DFT results

Mo(311) slab (Im-3m, no. 229), unreconstructed, vicinal to (211) by RPBE on rescaled PBEsol geometries (remark: not checked against measurements) => specific surface energy 2.90 J m-2; vs measured: Mo (Im-3m): mean surface energy 1.96 J/m² (solid at melting point)
a-InGaZnO<sub>4</sub> slab with 6.9 surface OH per nm², reaction O-H* + Ru(tmm)(CO)3 → O-Ru(CO)3(tmm·H)* (Ru(tmm)(CO)3 = tricarbonyl(trimethylenemethane)ruthenium) at a full inhibitor layer of (dimethylamino)trimethylsilane (bound by SiMe3(NMe2) + H* → SiC3H9* + C2H7N; 3.4 per nm²), 1.16 nm² cell by r²SCAN+rVV10 (remark: not checked against measurements; a surface atom is drawn up, over an unknown barrier; from a constrained structure, not a true saddle; one patch of a glass that a learned potential made; the slab has a lower form) => E<sub>TS</sub> relative to the separated reactants 2.91 eV, barrier height measured from the adsorbed state 3.33 eV, shift of the transition-state energy by the inhibitor, inhibited less uninhibited surface, each at its best site 2.62 eV
amorphous MoO<sub>3</sub> with 4.1 × 10¹⁴ OH/cm² (model of Mo native oxide), reaction [C4H9S]* + MoCl5 → Cl* + [C4H9S]MoCl4 at a full inhibitor layer of butanethiol (bound by BuSH + OH* → C4H9S* + H2O; 4.1 per nm²), 1.46 nm² cell by optB88-vdW//r²SCAN+rVV10 (remark: not checked against measurements; one patch of a glass that a learned potential made) => reaction energy between isolated reactants and isolated products -0.12 eV
Si(100)-p(2×2) (clean, buckled dimers), C atom (in CH3; bonded to 3 H, and to Si of the surface) of reacted ZnMe2 (split into CH3Zn (on Si) and CH3 (on Si)), coverage 0.85 per nm² by HSE06 ΔSCF on r²SCAN+rVV10 geometries (remark: not checked against measurements; other products may be lower) => core-level C 1s binding-energy shift (relative to C bonded to 3 H and Zn in gaseous ZnMe2) -0.37 eV